Simulation summary

Fe3CoB2 [Fmm2], +0.8% biaxial strain in the (010) plane by DFT-LDA -> first-shell B bond distance (max.) 2.129 Å, strain perpendicular to the (010) plane -0.555 %
gold aluminum selenide (AuAlSe2), two-dimensional (2D) nanosheet, +1.5% in-plane biaxial strain by MACE-MPA-0 (machine-learned potential) (remark: doubtful: it relaxed to a cell whose proportions differ from the given one's by over 8%) -> min. optical phonon freq. at Γ (imag. as negative) 44.87 1/cm
cubic perovskite RbFeF3 by LDA+U (remark: not the ground state) -> maximum spin magnetic moment on a single atom 3.683 μB; vs experiment: ordered moment 4.6 μB (for Fe)
CuPt-ordered GaAlAs2 [R3m], -1.5% uniaxial strain along [0001] by r2SCAN meta-GGA (remark: without LO-TO splitting) -> ω_max(Γ) 372 1/cm
scandium gallium aluminum phosphide (ScGaAl2P4) [P4/mmm], (001)-plane biaxial strain: +2% by r2SCAN meta-GGA -> cell parameter a 3.715 Å, c 10.14 Å, mass per unit volume 3.470 g/cm^3, average distance from each atom to its closest neighbor 2.504 Å, shortest center-to-vertex distance in the Sc coordination polyhedron 2.627 Å, first-shell Sc bond distance (max.) 2.636 Å
barium manganese cadmium oxide (Ba2MnCdO4) [P4/mmm], (001)-plane biaxial strain: +1.2% by DFT (PBEsol) -> calculated energy gap 0.0 eV
lead tin germanide (PbSnGe2) [R3m] by SevenNet-l3i5 (machine-learned potential) -> ΔEf 0.1 eV/atom
NdV4Si12 [Im-3] by DFT (PBE) -> cell volume per atom 18 Å³ per atom
TaAsO [C2/m] by SevenNet-l3i5 (machine-learned potential) (remark: without LO-TO splitting) -> ω_max(Γ) 625 1/cm
ordered Ba0.75Ca0.25 [Fm-3m] by DFT (PBEsol) -> D(E) averaged from about 0.2 eV below to about 0.2 eV above EF 1.407 states/eV per atom, total energy with respect to the P63/mmc structure -91.26 meV atom⁻¹
indium gallium oxide (InGaO3) [R-3], [1-100]–[11-20] shear strain: +1.12% by PET-OMAD-S (machine-learned potential) -> strain-induced change in total energy 0.362 meV atom⁻¹, τ_shear 0.920 GPa
ordered Ta1.5Nb0.5O5 [Pm], (001)-plane biaxial strain: +2% by GLLB-SC -> calculated lowest direct bandgap 5.067 eV